Calculated properties

With DFT-LDA, we obtain for cubic tantalum carbide TaC in F-43m an enthalpy of formation of -0.08 eV atom⁻¹. As measured, TaC (Fm-3m) has a formation enthalpy of -34 kcal/mol, or -0.737 eV/atom (298 K).

With HSE06 hybrid DFT, we obtain for BaZn2O3 in Immm an enthalpy of formation of -1.88 eV atom⁻¹.

Calculations on orthorhombic magnesium cadmium mercury sulfide MgCdHgS3 in C2221 with r2SCAN meta-GGA yield an enthalpy of formation of -0.88 eV atom⁻¹.

Calculations on orthorhombic Ti-W-Ru compound Ti6W5Ru in Immm with MS0 (remark: doubtful: it includes the strain energy of another functional's geometry) yield an enthalpy of formation of -0.07 eV atom⁻¹.

With DFT (PBEsol), we obtain for monoclinic ordered OsAl1.5Ga0.5 in C2 an enthalpy of formation of -0.44 eV atom⁻¹.

With AM05, we obtain for trigonal AsCa2I in P3m1 an enthalpy of formation of -1.37 eV atom⁻¹.

With DFT (PBEsol), we obtain for tetragonal Fe-Ni-Pb compound Fe2NiPb in P4/mmm an enthalpy of formation of 0.31 eV atom⁻¹.

With optPBE-vdW, we obtain for cubic Np-Sn compound NpSn3 in Pm-3m an enthalpy of formation of -0.15 eV atom⁻¹.

With r2SCAN meta-GGA, we obtain for tetragonal Mo-Co-Al compound MoCo4Al5 in P4/mmm an enthalpy of formation of -0.44 eV atom⁻¹.

Calculations on cubic O8SiSn6 in F-43m with DFT (PBEsol) yield an enthalpy of formation of -1.63 eV atom⁻¹.

Calculations on monoclinic S3SeSnZr in Cm with rev-vdW-DF2 yield an enthalpy of formation of -0.98 eV atom⁻¹.

With DFT (PBEsol), we obtain for tetragonal vanadium iron germanide V4Fe5Ge in P4/mmm an enthalpy of formation of -0.20 eV atom⁻¹.

With HSE06 hybrid DFT, we obtain for orthorhombic Sc-Mo-Al-In compound ScMo2AlIn3 in Cmmm (Cmmm ordering, 25% unlike pairs) (remark: doubtful: it includes the strain energy of another functional's geometry) an enthalpy of formation of -0.06 eV atom⁻¹.

With DFT (PBEsol), we obtain for Ru6Ge2Si in P-62m an enthalpy of formation of -0.12 eV atom⁻¹.

Calculations on monoclinic Al2As4In4PSb in Cm with HSE06 hybrid DFT yield an enthalpy of formation of -0.40 eV atom⁻¹.

Calculations on hexagonal molybdenum titanium telluride MoTiTe4 in P-6m2 with DFT-LDA (remark: doubtful: it includes the strain energy of another functional's geometry) yield an enthalpy of formation of -0.42 eV atom⁻¹.

Calculations on HfZr2Pt2NiAl3 in Ima2 with SevenNet-l3i5 (machine-learned potential) yield an enthalpy of formation of -0.93 eV atom⁻¹.

Calculations on monoclinic Cd2LiMgSc8Zn4 in P2/m with DFT (PBEsol) yield an enthalpy of formation of -0.24 eV atom⁻¹.

Calculations on rhombohedral BiCaLaO6Zr in R3 with SevenNet-0 (machine-learned potential) yield an enthalpy of formation of -2.82 eV atom⁻¹.

With r2SCAN+rVV10, we obtain for rhombohedral MoSTe in R-3m (remark: doubtful: it includes the strain energy of another functional's geometry) an enthalpy of formation of -0.44 eV atom⁻¹.

With rev-vdW-DF2, we obtain for Ti3NbSe8 in P-6m2 an enthalpy of formation of -0.99 eV atom⁻¹.

Calculations on rhombohedral Pb3STe4Zn2 in R3m with HSE06 hybrid DFT (remark: doubtful: it includes the strain energy of another functional's geometry) yield an enthalpy of formation of -0.39 eV atom⁻¹.

Calculations on Mg3Sc4Al in P4/mmm with MS-B86bl yield an enthalpy of formation of -0.15 eV atom⁻¹.

Calculations on tetragonal Ir-Cu-Zn-Ga compound Ir4CuZnGa2 in P4/mmm with DFT (PBEsol) yield an enthalpy of formation of -0.23 eV atom⁻¹.

Calculations on rhombohedral magnesium indium nitride Mg2InN in R-3m with BEEF-vdW yield an enthalpy of formation of -0.45 eV atom⁻¹.

Calculations on tetragonal Pd-Ag-Cu compound Pd2AgCu3 in I4/mmm with BEEF-vdW yield an enthalpy of formation of -0.09 eV atom⁻¹.

With r2SCAN+rVV10, we obtain for cubic CSe2 in Pa-3 an enthalpy of formation of 1.60 eV atom⁻¹.

Calculations on orthorhombic In3SSe2 in Immm with DFT (PBEsol) yield an enthalpy of formation of -0.44 eV atom⁻¹.

Calculations on monoclinic Ge5Te7 in C2/m with r2SCAN meta-GGA yield an enthalpy of formation of 0.02 eV atom⁻¹.

With HSE06 hybrid DFT, we obtain for Cu4Cd3SnBi4 in P-43m (remark: doubtful: it includes the strain energy of another functional's geometry) an enthalpy of formation of 0.04 eV atom⁻¹.

Calculations on orthorhombic ordered Rb2Zr0.5Ti0.5Bi2 in I222 with HSE06 hybrid DFT yield an enthalpy of formation of -0.41 eV atom⁻¹.

With r2SCAN-L, we obtain for trigonal NbS5SeW2 in P3m1 (remark: doubtful: it includes the strain energy of another functional's geometry) an enthalpy of formation of -0.73 eV atom⁻¹.